Calculated properties

ordered In0.75Ga0.25Se0.75S0.25 (P3m1) | PET-OMAD-S+D3(BJ) (machine-learned potential) | elastic constant C44 11.07 GPa | Poisson's ratio (Hill average) 0.291